Crystal & Case & Theory & Average Bader charge per Ti atom [e] & Average Bader charge per Zr atom [e] & Average Bader charge per O atom [e] \\
\hline
polar Pca2₁ phase of ZrO$_{2}$ with 6.25 cat.% Ti & Zr$_{30}$Ti$_{2}$O$_{64}$ SQS supercell, one configuration, matched to the polar phase's (111) plane at -1% biaxial strain, own lowest-energy orientation & r²SCAN+rVV10 & 2.35 & 2.69 & -1.33 \\